Simulation summary

diamond cubic Si (Fd-3m), (Al_Si–Al_Si) defect complex, global-minimum configuration found for each charge state; DD-r2SCAN; trap level Et − Ev (1-/0) 0.40 eV; pressure coefficient of ε(0/-1) − EV -5 meV/GPa; pressure derivative of the (0/-1) level depth below the conduction-band minimum -12 meV/GPa
β-Si3N4, Sn_Si, spin state with total moment 0 μB for defect charge 0 and 1 μB for defect charge -1; DD-r2SCAN (remark: one charge is never the lowest (negative U)); trap level Et − Ev (1-/0) 5.80 eV; trap depth Ec − Et (1-/0) 1.15 eV
interstitial molybdenum impurity in amorphous hydrogenated silicon-rich nitride (SiN:H, 13% H), average of the lowest-energy sites of the cells; HSE06 on r2SCAN geometries (remark: not checked against measurements; the glass is a bond-switching model); trap level Et − Ev (1+/2+) 0.54 eV; trap level Et − Ev (0/1+) 1.24 eV
Bi on Ga's site in free-standing monolayer GaS; rev-vdW-DF2 (remark: its spin or shape changed in this method; such values missed their lab check); trap level Et − Ev (1-/0) 2.39 eV; trap depth Ec − Et (1-/0) 0.04 eV; (0/-1) transition level referenced to vacuum -4.05 eV; trap level Et − Ev (2-/1-) 3.05 eV; trap depth Ec − Et (2-/1-) -0.62 eV; (-1/-2) transition level referenced to vacuum -3.40 eV
monoclinic HfO2 (P21/c), As on Hf's site; r2SCAN with HSE06 band edges (remark: the host's gap may be too narrow; this method missed its lab check); trap level Et − Ev (1-/1+) 2.18 eV; trap depth Ec − Et (1-/1+) 3.51 eV
wurtzite BeO (P6_3mc), Ni_Be; HSE06 (remark: less sure for a partly filled d or f shell; the host's gap may be too narrow; this method missed its lab check); trap level Et − Ev (0/1+) 1.99 eV; trap depth Ec − Et (0/1+) 7.57 eV; trap level Et − Ev (1-/0) 5.63 eV; trap depth Ec − Et (1-/0) 3.93 eV; trap level Et − Ev (2-/1-) 8.23 eV; trap depth Ec − Et (2-/1-) 1.34 eV
Ge-I, B_i; r2SCAN with HSE06 band edges (remark: an unsure finite-size correction; a lower state may be missing; spin-orbit coupling matters here, and is left out; a charge may not be stable; this method missed its lab check); trap level Et − Ev (1-/0) 0.49 eV; trap depth Ec − Et (1-/0) 0.27 eV
2H-WS2, Er_W; HSE06 (remark: the carriers may be the host's own; not checked against measurements; 4f levels left out); trap level Et − Ev (2-/1-) 0.95 eV; trap depth Ec − Et (2-/1-) 0.64 eV
monoclinic B4C (Cm), As_C, substitutional site 2a, coordination number 6 with B ligands, mean bond length at the site 1.74 Å; HSE06 (remark: the host's gap may be too narrow; this method missed its lab check); trap level Et − Ev (1-/1+) 3.12 eV; trap depth Ec − Et (1-/1+) 0.68 eV
wurtzite GaN (P63mc), Cr on Ga's site, in its lowest form at each charge; DD-r2SCAN (remark: not checked against measurements); trap level Et − Ev (1-/0) 3.32 eV; pressure coefficient of ε(0/-1) − EV 19 meV/GPa; pressure derivative of the (0/-1) level depth below the conduction-band minimum 19 meV/GPa
Zr on N's site in free-standing monolayer ZrNCl (β); r2SCAN+rVV10+SOC (remark: a shallow level, mostly set by the cell's size; depends on the cell's size; the same atoms are lower as another defect; such values missed their lab check); trap level Et − Ev (0/1+) 1.88 eV; trap depth Ec − Et (0/1+) 0.31 eV; (+1/0) transition level referenced to vacuum -5.07 eV
cubic BN (F-43m), Ni_i; r2SCAN with HSE06 band edges (remark: a lower state may be missing; less sure for a partly filled d or f shell; the host's gap may be too narrow); trap level Et − Ev (0/1+) 2.02 eV; trap depth Ec − Et (0/1+) 3.77 eV
tetragonal GeSi3 (P-4m2), K_Si, at the 2g position of the ordered alloy, a site surrounded by 2 Si and 2 Ge atoms at 2.38 Å on average; r2SCAN with HSE06 band edges (remark: this method missed its lab check); trap level Et − Ev (0/1+) 0.27 eV; trap depth Ec − Et (0/1+) 0.65 eV
Ni_Pd substitutional impurity in unsupported 2D penta-PdSe2; r2SCAN+rVV10 (remark: such values missed their lab check); trap level Et − Ev (1-/0) 1.93 eV; trap depth Ec − Et (1-/0) -0.32 eV; (0/-1) transition level referenced to vacuum -3.69 eV
α-quartz SiO2 (P3221), Al on Si's site, net spin 2 μB at charge +1 and 1 μB at charge 0; HSE06; trap level Et − Ev (0/1+) 0.20 eV; trap depth Ec − Et (0/1+) 7.62 eV
4H-SiC (P63mc), Ir on Si's site, on the hexagonal site of Si, net spin 0 μB at charge +1 and 1 μB at charge 0; r²SCAN (remark: this method missed its lab check); trap level Et − Ev (0/1+) 1.45 eV; trap depth Ec − Et (0/1+) 1.16 eV